Simulation summary

## SSeSn (P3m1), ordered P3m1 structure with 20% unlike-atom pairs
PBE+D3(BJ) results
heat of formation: -0.5 eV atom⁻¹

## B₂Co₃Fe (Fmm2)
PBE results
heat of formation: -0.3 eV atom⁻¹

## Cs2MnW3O12 (R-3m)
PBE+U results
heat of formation: -2.2 eV atom⁻¹

## niobium iron antimonide (NbFeSb) (F-43m)
LDA results
heat of formation: -0.4 eV atom⁻¹

## molybdenum diphosphide (MoP₂) (C2/m)
PBE results
remark: doubtful: it includes the strain energy of another functional's geometry
heat of formation: -0.5 eV atom⁻¹

## GePb₂Si₅ (Cmm2)
r2SCAN results
heat of formation: 0.3 eV atom⁻¹

## ZrSiO4 (P2)
revTPSS results
remark: doubtful: it includes the strain energy of another functional's geometry
heat of formation: -3.0 eV atom⁻¹
measured: ZrSiO4 (phase not stated): formation enthalpy -2033.4 kJ/mol, or -3.5125 eV/atom (298 K)

## CaO₆PbSn₂ (P4/mmm)
r2SCAN results
heat of formation: -2.0 eV atom⁻¹

## CrGePd (Pnma)
PBE results
heat of formation: -0.2 eV atom⁻¹

## Si₂TaZr (Pmmm)
PET-OMAD-S (machine-learned potential) results
heat of formation: -0.4 eV atom⁻¹

## FeNi₅ (P-3m1)
WC results
remark: doubtful: it includes the strain energy of another functional's geometry
heat of formation: 0.0 eV atom⁻¹

## SnCO4 (P321)
r2SCAN results
heat of formation: -0.8 eV atom⁻¹

## Cd₂Mg₃S₄Te (R3m)
PET-OMat-S (machine-learned potential) results
heat of formation: -1.0 eV atom⁻¹

## ISb₂Se₈ (I422)
PBEsol results
remark: doubtful: it includes the strain energy of another functional's geometry
heat of formation: 0.0 eV atom⁻¹

## C₃Nb₂Ta (Amm2)
PBE results
heat of formation: -0.2 eV atom⁻¹

## γ′-tetrairon nitride
PBE results
remark: doubtful: it includes the strain energy of another functional's geometry
heat of formation: -0.1 eV atom⁻¹
measured: formation enthalpy -2.5 kcal/mol, or -0.0217 eV/atom (298 K)

## BiHf₂KO₆ (Amm2)
TPSS results
remark: doubtful: it includes the strain energy of another functional's geometry
heat of formation: -2.8 eV atom⁻¹

## CdO₆Sn₂Zn (R3)
r2SCAN results
remark: doubtful: it includes the strain energy of another functional's geometry
heat of formation: -1.7 eV atom⁻¹

## sodium hexafluorocobaltate(III) (Na₃CoF₆) (P2₁/c)
PBE+U results
heat of formation: -2.7 eV atom⁻¹

## Hg₄S₄SeSn₂Te (Amm2)
PBEsol results
remark: doubtful: it includes the strain energy of another functional's geometry
heat of formation: -0.2 eV atom⁻¹

## Hg₅S₃Se₂ (R3m)
PBE+D3(BJ) results
remark: doubtful: it includes the strain energy of another functional's geometry
heat of formation: -0.3 eV atom⁻¹

## molybdenum mononitride (MoN) (P6₃mc)
revPBE results
remark: doubtful: it includes the strain energy of another functional's geometry
heat of formation: 0.0 eV atom⁻¹
measured: MoN (phase not stated): formation enthalpy -70 kJ/mol, or -0.363 eV/atom

## HfMoN₂ (C2/m)
vdW-DF-cx results
heat of formation: -1.4 eV atom⁻¹

## Ni₉PtRu₂ (P4/mmm)
PET-OMat-S (machine-learned potential) results
heat of formation: 0.1 eV atom⁻¹

## MoTe₄V (P2/m)
vdW-DF-cx results
remark: doubtful: it includes the strain energy of another functional's geometry
heat of formation: -0.2 eV atom⁻¹

## keatite (silicon dioxide) (P4₃2₁2)
PBEsol results
heat of formation: -2.9 eV atom⁻¹
measured: SiO2 (phase not stated): formation enthalpy -910.7 kJ/mol (298 K)

## Mg₂PbS₂Se (P3m1)
PET-MAD-S 1.6 (machine-learned potential) results
heat of formation: -1.2 eV atom⁻¹

## Al₄PSb₃ (P-43m)
LDA results
remark: doubtful: it includes the strain energy of another functional's geometry
heat of formation: -0.2 eV atom⁻¹

## Mn₂STe (Cm)
PET-OMat-S (machine-learned potential) results
heat of formation: -0.3 eV atom⁻¹

## LuLaFe4 (F-43m)
r2SCAN+rVV10 results
remark: doubtful: it includes the strain energy of another functional's geometry
heat of formation: 0.1 eV atom⁻¹

## MoP₃TaW (P-6m2), ordered P-6m2 structure with 0% unlike-atom pairs
PBEsol results
heat of formation: -0.8 eV atom⁻¹

## NbReS₄ (P-6m2)
rev-vdW-DF2 results
heat of formation: -0.8 eV atom⁻¹